| formula | case | method | remark | average Hf-O back-bond ICOHP before surface modification (bonds that stay intact, surface Hf that receives 1 added Cl) [eV] | back-bond strength as mean ICOHP after modification, intact Hf–O bonds of surface Hf bonded to 1 added Cl [eV] |
|---|---|---|---|---|---|
| amorphous HfO2 with 6.7 OH per nm², after adsorbing 5.0 HCl per nm² | 1.20 nm² cell | r2SCAN+rVV10 | a rebuilt layer, which a real surface needn't reach; from a provisional projection; one patch of a glass that a learned potential made | -4.23 | -4.26 |